Calculated properties

formula, symmetry, case, method, result
LiRhSe2, "P-3m1, no. 164", -, GGA-PBEsol, directionally averaged hole effective mass (harmonic mean) 0.583 mₑ; G_Hill 35.99 GPa; E_VRH 90.76 GPa; C11 148.8 GPa; C12 54.16 GPa
Sc2CrH6, Fm-3m, -, LDA, directionally averaged hole effective mass (harmonic mean) 3.287 mₑ
In2SSe2, "C2/m, no. 12", "2D slab, 2-layer stack", r²SCAN+D3(BJ), directionally averaged hole effective mass (harmonic mean) 0.337 mₑ
Zn2SiO4, "I-42m, no. 121", -, r²SCAN, directionally averaged hole effective mass (harmonic mean) 1.768 mₑ